DFT results

Compound & Symmetry & System & Theory & Remark & Surface formation energy [J m-2] \\
\hline
ordered FeTiTe0.5Se0.5(100) surface & No. 115 & nonmagnetic calculation & r2SCAN+rVV10 & may be polar & 1.83 \\
MgCd2BeS4 & Pc & (010) surface & DFT (r2SCAN) & - & 0.44 \\